DFT results

NaBrO3 (P213), electrons
functional: r²SCAN with spin–orbit coupling
600 K Seebeck coefficient when doped to 1e+18 carriers per cubic centimeter: -812 uV/K
600 K Seebeck coefficient when doped to 1e+19 carriers per cubic centimeter: -614 uV/K
600 K Seebeck coefficient when doped to 1e+20 carriers per cubic centimeter: -416 uV/K
600 K Seebeck coefficient when doped to 1e+21 carriers per cubic centimeter: -217 uV/K

Ca3MgSe4 (P4/mmm, tetragonal), negative charge carriers (e⁻)
functional: r²SCAN with spin–orbit coupling
600 K Seebeck coefficient when doped to 1e+18 carriers per cubic centimeter: -530 uV/K
600 K Seebeck coefficient when doped to 1e+19 carriers per cubic centimeter: -333 uV/K
600 K Seebeck coefficient when doped to 1e+20 carriers per cubic centimeter: -153 uV/K
600 K Seebeck coefficient when doped to 1e+21 carriers per cubic centimeter: -55 uV/K

BCl2H4KZn (P21/m, monoclinic), negative charge carriers (e⁻)
functional: HSE06 with spin–orbit coupling
600 K Seebeck coefficient when doped to 1e+18 carriers per cubic centimeter: -514 uV/K
600 K Seebeck coefficient when doped to 1e+19 carriers per cubic centimeter: -318 uV/K
600 K Seebeck coefficient when doped to 1e+20 carriers per cubic centimeter: -140 uV/K
600 K Seebeck coefficient when doped to 1e+21 carriers per cubic centimeter: -44 uV/K

Ga5HO8 (P63mc, hexagonal), p-type conduction
functional: r²SCAN with spin–orbit coupling
600 K Seebeck coefficient when doped to 1e+18 carriers per cubic centimeter: 806 uV/K
600 K Seebeck coefficient when doped to 1e+19 carriers per cubic centimeter: 608 uV/K
600 K Seebeck coefficient when doped to 1e+20 carriers per cubic centimeter: 410 uV/K
600 K Seebeck coefficient when doped to 1e+21 carriers per cubic centimeter: 215 uV/K

Mg6S5Se (C2/m, monoclinic), negative charge carriers (e⁻)
functional: HSE06 with spin–orbit coupling
600 K Seebeck coefficient when doped to 1e+18 carriers per cubic centimeter: -539 uV/K
600 K Seebeck coefficient when doped to 1e+19 carriers per cubic centimeter: -342 uV/K
600 K Seebeck coefficient when doped to 1e+20 carriers per cubic centimeter: -159 uV/K
600 K Seebeck coefficient when doped to 1e+21 carriers per cubic centimeter: -48 uV/K

Al2SSe2 (Imm2, orthorhombic), p-type conduction
functional: r²SCAN with spin–orbit coupling
600 K Seebeck coefficient when doped to 1e+18 carriers per cubic centimeter: 680 uV/K
600 K Seebeck coefficient when doped to 1e+19 carriers per cubic centimeter: 481 uV/K
600 K Seebeck coefficient when doped to 1e+20 carriers per cubic centimeter: 286 uV/K
600 K Seebeck coefficient when doped to 1e+21 carriers per cubic centimeter: 108 uV/K

Ag2MgGeO4 (I-4), electrons
functional: r²SCAN with spin–orbit coupling
remark: The undoped crystal's own electrons and holes change the coefficient by 10 μV/K or more up to 10¹⁸ per cm³ at 900 K, and the second set's often at heavier doping and lower temperature too. Those values hang on the gap, and on giving electrons and holes the same relaxation time. r2SCAN usually makes a gap too narrow. HSE06 gives these bands a gap of 1.93 eV
600 K Seebeck coefficient when doped to 1e+18 carriers per cubic centimeter: -433 uV/K
600 K Seebeck coefficient when doped to 1e+19 carriers per cubic centimeter: -242 uV/K
600 K Seebeck coefficient when doped to 1e+20 carriers per cubic centimeter: -88 uV/K

CdS2Zn (Pmc21, orthorhombic), negative charge carriers (e⁻)
functional: r²SCAN with spin–orbit coupling
600 K Seebeck coefficient when doped to 1e+18 carriers per cubic centimeter: -366 uV/K
600 K Seebeck coefficient when doped to 1e+19 carriers per cubic centimeter: -180 uV/K
600 K Seebeck coefficient when doped to 1e+20 carriers per cubic centimeter: -57 uV/K

pentafluorophenylsilver (AgC6F5) (Cmcm, orthorhombic), p-type conduction
functional: r²SCAN with spin–orbit coupling
600 K Seebeck coefficient when doped to 1e+18 carriers per cubic centimeter: 636 uV/K
600 K Seebeck coefficient when doped to 1e+19 carriers per cubic centimeter: 438 uV/K
600 K Seebeck coefficient when doped to 1e+20 carriers per cubic centimeter: 243 uV/K
600 K Seebeck coefficient when doped to 1e+21 carriers per cubic centimeter: 67 uV/K

Hg4S2SeTe (I-42m, tetragonal), negative charge carriers (e⁻)
functional: r²SCAN with spin–orbit coupling
remark: The undoped crystal's own electrons and holes change the coefficient by 10 μV/K or more up to 10¹⁸ per cm³ at 300 K, up to 10¹⁹ at 600 K and up to 10¹⁹ at 900 K, and the second set's often at heavier doping and lower temperature too. Those values hang on the gap, and on giving electrons and holes the same relaxation time. r2SCAN usually makes a gap too narrow
600 K Seebeck coefficient when doped to 1e+18 carriers per cubic centimeter: -54 uV/K
600 K Seebeck coefficient when doped to 1e+19 carriers per cubic centimeter: -81 uV/K
600 K Seebeck coefficient when doped to 1e+20 carriers per cubic centimeter: -47 uV/K

tellurium dioxide (TeO2) (C2/c, monoclinic), negative charge carriers (e⁻)
functional: r²SCAN with spin–orbit coupling
600 K Seebeck coefficient when doped to 1e+18 carriers per cubic centimeter: -594 uV/K
600 K Seebeck coefficient when doped to 1e+19 carriers per cubic centimeter: -397 uV/K
600 K Seebeck coefficient when doped to 1e+20 carriers per cubic centimeter: -211 uV/K
600 K Seebeck coefficient when doped to 1e+21 carriers per cubic centimeter: -92 uV/K

Bi6TiO8(PO4)2 (C2), electrons
functional: r²SCAN with spin–orbit coupling
600 K Seebeck coefficient when doped to 1e+18 carriers per cubic centimeter: -739 uV/K
600 K Seebeck coefficient when doped to 1e+19 carriers per cubic centimeter: -541 uV/K
600 K Seebeck coefficient when doped to 1e+20 carriers per cubic centimeter: -342 uV/K
600 K Seebeck coefficient when doped to 1e+21 carriers per cubic centimeter: -140 uV/K

B12H12IK3 (R-3m, rhombohedral), p-type conduction
functional: HSE06 with spin–orbit coupling
600 K Seebeck coefficient when doped to 1e+18 carriers per cubic centimeter: 749 uV/K
600 K Seebeck coefficient when doped to 1e+19 carriers per cubic centimeter: 550 uV/K
600 K Seebeck coefficient when doped to 1e+20 carriers per cubic centimeter: 352 uV/K
600 K Seebeck coefficient when doped to 1e+21 carriers per cubic centimeter: 150 uV/K

β-antimony trioxide, p-type conduction
functional: HSE06 with spin–orbit coupling
600 K Seebeck coefficient when doped to 1e+18 carriers per cubic centimeter: 605 uV/K
600 K Seebeck coefficient when doped to 1e+19 carriers per cubic centimeter: 408 uV/K
600 K Seebeck coefficient when doped to 1e+20 carriers per cubic centimeter: 222 uV/K
600 K Seebeck coefficient when doped to 1e+21 carriers per cubic centimeter: 95 uV/K

BaCu2S4Si (I222, orthorhombic), negative charge carriers (e⁻)
functional: r²SCAN with spin–orbit coupling
600 K Seebeck coefficient when doped to 1e+18 carriers per cubic centimeter: -495 uV/K
600 K Seebeck coefficient when doped to 1e+19 carriers per cubic centimeter: -300 uV/K
600 K Seebeck coefficient when doped to 1e+20 carriers per cubic centimeter: -136 uV/K
600 K Seebeck coefficient when doped to 1e+21 carriers per cubic centimeter: -56 uV/K

Ge3Te2Se (C2/m), holes
functional: HSE06 with spin–orbit coupling
600 K Seebeck coefficient when doped to 1e+18 carriers per cubic centimeter: 318 uV/K
600 K Seebeck coefficient when doped to 1e+19 carriers per cubic centimeter: 234 uV/K
600 K Seebeck coefficient when doped to 1e+20 carriers per cubic centimeter: 158 uV/K
600 K Seebeck coefficient when doped to 1e+21 carriers per cubic centimeter: 65 uV/K

Mg2Si5N8 (Cc), electrons
functional: HSE06 with spin–orbit coupling
600 K Seebeck coefficient when doped to 1e+18 carriers per cubic centimeter: -476 uV/K
600 K Seebeck coefficient when doped to 1e+19 carriers per cubic centimeter: -281 uV/K
600 K Seebeck coefficient when doped to 1e+20 carriers per cubic centimeter: -112 uV/K

BaBi2Se4 (Cmcm), holes
functional: r²SCAN with spin–orbit coupling
remark: The undoped crystal's own electrons and holes change the coefficient by 10 μV/K or more up to 10¹⁸ per cm³ at 300 K, up to 10¹⁹ at 600 K and up to 10²⁰ at 900 K, and the second set's often at heavier doping and lower temperature too. Those values, of which some even have their sign reversed, hang on the gap, and on giving electrons and holes the same relaxation time. r2SCAN usually makes a gap too narrow. HSE06 gives these bands a gap of 0.38 eV
600 K Seebeck coefficient when doped to 1e+18 carriers per cubic centimeter: -106 uV/K
600 K Seebeck coefficient when doped to 1e+19 carriers per cubic centimeter: 286 uV/K
600 K Seebeck coefficient when doped to 1e+20 carriers per cubic centimeter: 294 uV/K
600 K Seebeck coefficient when doped to 1e+21 carriers per cubic centimeter: 119 uV/K

Ca3GeN3 (R-3, rhombohedral), p-type conduction
functional: HSE06 with spin–orbit coupling
600 K Seebeck coefficient when doped to 1e+18 carriers per cubic centimeter: 704 uV/K
600 K Seebeck coefficient when doped to 1e+19 carriers per cubic centimeter: 506 uV/K
600 K Seebeck coefficient when doped to 1e+20 carriers per cubic centimeter: 309 uV/K
600 K Seebeck coefficient when doped to 1e+21 carriers per cubic centimeter: 126 uV/K

RhPSe (P213), holes
functional: HSE06 with spin–orbit coupling
600 K Seebeck coefficient when doped to 1e+18 carriers per cubic centimeter: 658 uV/K
600 K Seebeck coefficient when doped to 1e+19 carriers per cubic centimeter: 460 uV/K
600 K Seebeck coefficient when doped to 1e+20 carriers per cubic centimeter: 267 uV/K
600 K Seebeck coefficient when doped to 1e+21 carriers per cubic centimeter: 102 uV/K

Cs2Te2 (Pbam), holes
functional: r²SCAN with spin–orbit coupling
remark: The undoped crystal's own electrons and holes change the coefficient by 10 μV/K or more up to 10¹⁸ per cm³ at 900 K, and the second set's often at heavier doping and lower temperature too. Those values hang on the gap, and on giving electrons and holes the same relaxation time. r2SCAN usually makes a gap too narrow. HSE06 gives these bands a gap of 1.74 eV
600 K Seebeck coefficient when doped to 1e+18 carriers per cubic centimeter: 651 uV/K
600 K Seebeck coefficient when doped to 1e+19 carriers per cubic centimeter: 454 uV/K
600 K Seebeck coefficient when doped to 1e+20 carriers per cubic centimeter: 268 uV/K
600 K Seebeck coefficient when doped to 1e+21 carriers per cubic centimeter: 132 uV/K

SrMgBiF (P4/nmm), electrons
functional: HSE06 with spin–orbit coupling
600 K Seebeck coefficient when doped to 1e+18 carriers per cubic centimeter: -458 uV/K
600 K Seebeck coefficient when doped to 1e+19 carriers per cubic centimeter: -267 uV/K
600 K Seebeck coefficient when doped to 1e+20 carriers per cubic centimeter: -133 uV/K
600 K Seebeck coefficient when doped to 1e+21 carriers per cubic centimeter: -64 uV/K

β-potassium carbonate, negative charge carriers (e⁻)
functional: r²SCAN with spin–orbit coupling
600 K Seebeck coefficient when doped to 1e+18 carriers per cubic centimeter: -517 uV/K
600 K Seebeck coefficient when doped to 1e+19 carriers per cubic centimeter: -320 uV/K
600 K Seebeck coefficient when doped to 1e+20 carriers per cubic centimeter: -141 uV/K

LaNb3O9 (P21/m, monoclinic), p-type conduction
functional: HSE06 with spin–orbit coupling
remark: The holes are so heavy that they may hop rather than move in bands, which the calculation assumes
600 K Seebeck coefficient when doped to 1e+18 carriers per cubic centimeter: 840 uV/K
600 K Seebeck coefficient when doped to 1e+19 carriers per cubic centimeter: 642 uV/K
600 K Seebeck coefficient when doped to 1e+20 carriers per cubic centimeter: 444 uV/K
600 K Seebeck coefficient when doped to 1e+21 carriers per cubic centimeter: 248 uV/K

scandium vanadate (ScVO4) (P2/c, monoclinic), negative charge carriers (e⁻)
functional: r²SCAN with spin–orbit coupling
600 K Seebeck coefficient when doped to 1e+18 carriers per cubic centimeter: -811 uV/K
600 K Seebeck coefficient when doped to 1e+19 carriers per cubic centimeter: -612 uV/K
600 K Seebeck coefficient when doped to 1e+20 carriers per cubic centimeter: -414 uV/K
600 K Seebeck coefficient when doped to 1e+21 carriers per cubic centimeter: -219 uV/K

BaCr2K2O8 (R-3m, rhombohedral), p-type conduction
functional: r²SCAN with spin–orbit coupling
600 K Seebeck coefficient when doped to 1e+18 carriers per cubic centimeter: 775 uV/K
600 K Seebeck coefficient when doped to 1e+19 carriers per cubic centimeter: 577 uV/K
600 K Seebeck coefficient when doped to 1e+20 carriers per cubic centimeter: 380 uV/K
600 K Seebeck coefficient when doped to 1e+21 carriers per cubic centimeter: 195 uV/K

Ag2MgS4Si (I-42m, tetragonal), p-type conduction
functional: HSE06 with spin–orbit coupling
600 K Seebeck coefficient when doped to 1e+18 carriers per cubic centimeter: 709 uV/K
600 K Seebeck coefficient when doped to 1e+19 carriers per cubic centimeter: 511 uV/K
600 K Seebeck coefficient when doped to 1e+20 carriers per cubic centimeter: 316 uV/K
600 K Seebeck coefficient when doped to 1e+21 carriers per cubic centimeter: 147 uV/K

rhodium monoboride (RhB) (P63/mmc, hexagonal), negative charge carriers (e⁻)
functional: HSE06 with spin–orbit coupling
600 K Seebeck coefficient when doped to 1e+18 carriers per cubic centimeter: 0 uV/K
600 K Seebeck coefficient when doped to 1e+19 carriers per cubic centimeter: 0 uV/K
600 K Seebeck coefficient when doped to 1e+20 carriers per cubic centimeter: 0 uV/K
600 K Seebeck coefficient when doped to 1e+21 carriers per cubic centimeter: 0 uV/K

KLaPdO3 (C2/m), electrons
functional: HSE06 with spin–orbit coupling
600 K Seebeck coefficient when doped to 1e+18 carriers per cubic centimeter: -654 uV/K
600 K Seebeck coefficient when doped to 1e+19 carriers per cubic centimeter: -456 uV/K
600 K Seebeck coefficient when doped to 1e+20 carriers per cubic centimeter: -261 uV/K
600 K Seebeck coefficient when doped to 1e+21 carriers per cubic centimeter: -90 uV/K

AlZrSbO6 (P42nm), holes
functional: HSE06 with spin–orbit coupling
600 K Seebeck coefficient when doped to 1e+18 carriers per cubic centimeter: 650 uV/K
600 K Seebeck coefficient when doped to 1e+19 carriers per cubic centimeter: 452 uV/K
600 K Seebeck coefficient when doped to 1e+20 carriers per cubic centimeter: 258 uV/K
600 K Seebeck coefficient when doped to 1e+21 carriers per cubic centimeter: 94 uV/K

PrPt3B (P4mm), holes
functional: r²SCAN with spin–orbit coupling
remark: The undoped crystal's own electrons and holes change the coefficient by 10 μV/K or more up to 10²¹ per cm³ at 300 K, up to 10²¹ at 600 K and up to 10²¹ at 900 K, and the second set's often at heavier doping and lower temperature too. Those values, of which some even have their sign reversed, hang on the overlap, and on giving electrons and holes the same relaxation time. r2SCAN can close a real gap. In the DFT code and without spin-orbit coupling, HSE06 gives these bands no gap
600 K Seebeck coefficient when doped to 1e+18 carriers per cubic centimeter: -4 uV/K
600 K Seebeck coefficient when doped to 1e+19 carriers per cubic centimeter: -3 uV/K
600 K Seebeck coefficient when doped to 1e+20 carriers per cubic centimeter: -3 uV/K
600 K Seebeck coefficient when doped to 1e+21 carriers per cubic centimeter: 0 uV/K

MgCd4O5 (I4/m), holes
functional: r²SCAN with spin–orbit coupling
remark: The undoped crystal's own electrons and holes change the coefficient by 10 μV/K or more up to 10¹⁹ per cm³ at 600 K and up to 10²⁰ at 900 K, and the second set's often at heavier doping and lower temperature too. Those values, of which some even have their sign reversed, hang on the gap, and on giving electrons and holes the same relaxation time. r2SCAN usually makes a gap too narrow. HSE06 gives these bands a gap of 1.33 eV
600 K Seebeck coefficient when doped to 1e+18 carriers per cubic centimeter: 36 uV/K
600 K Seebeck coefficient when doped to 1e+19 carriers per cubic centimeter: 588 uV/K
600 K Seebeck coefficient when doped to 1e+20 carriers per cubic centimeter: 416 uV/K
600 K Seebeck coefficient when doped to 1e+21 carriers per cubic centimeter: 221 uV/K